Relaxed structures from a DFT study of the gas-phase protolysis Co(EtCp)2 + CH3OH → Co(CH3O)(EtCp) + EtCpH; EtCpH: 1-ethylcyclopentadiene

They can include metastable forms and fragments. Learned potentials proposed many of the starting structures.

A free molecule (8 C, 1 Co, 12 H and 1 O atoms, quartet), relaxed in ωB97X-D3(BJ):
22
pbc="F F F"
Co 0.233 -1.119 0.903
C 0.164 2.082 -0.705
H 0.711 1.915 0.236
H 0.145 3.165 -0.904
H 0.739 1.602 -1.513
C -1.254 1.51 -0.618
H -1.798 1.726 -1.554
H -1.811 2.018 0.185
C -1.292 0.024 -0.366
C -1.913 -0.626 0.738
H -2.467 -0.125 1.533
C -1.705 -2.036 0.615
H -2.092 -2.805 1.284
C -0.944 -2.254 -0.572
H -0.622 -3.221 -0.959
C -0.688 -0.987 -1.168
H -0.115 -0.818 -2.081
C 2.968 0.009 0.972
H 2.865 0.289 -0.094
H 3.892 -0.593 1.072
H 3.119 0.943 1.549
O 1.865 -0.699 1.448

The products' complex (15 C, 1 Co, 22 H and 1 O atoms, doublet), relaxed in ωB97X-D3(BJ):
39
pbc="F F F"
Co 0.817 0.68 -1.061
C -2.458 -0.982 -1.567
H -3.458 -1.348 -1.282
H -2.385 0.081 -1.29
H -2.384 -1.042 -2.664
C -1.359 -1.798 -0.888
H -1.489 -1.769 0.205
H -1.454 -2.86 -1.176
C 0.036 -1.333 -1.21
C 0.53 -0.88 -2.455
H -0.052 -0.748 -3.367
C 1.927 -0.573 -2.312
H 2.571 -0.178 -3.096
C 2.311 -0.854 -0.978
H 3.299 -0.712 -0.543
C 1.132 -1.259 -0.289
H 1.061 -1.508 0.769
C -1.538 -1.225 3.698
H -1.556 -1.903 4.565
H -2.294 -0.442 3.865
H -1.846 -1.805 2.812
C -0.151 -0.619 3.505
H 0.16 -0.089 4.423
H 0.595 -1.425 3.374
C -0.039 0.327 2.344
C 1.252 1.038 2.007
H 1.498 1.771 2.799
C 0.932 1.781 0.729
H 1.527 2.616 0.357
C -0.412 1.586 0.436
H -0.999 2.212 -0.237
C -0.984 0.668 1.443
H -2.019 0.324 1.434
C 1.032 2.375 -3.29
H 0.772 3.394 -3.637
H 0.476 1.662 -3.932
H 2.113 2.228 -3.495
O 0.72 2.251 -1.934
H 2.115 0.356 1.937
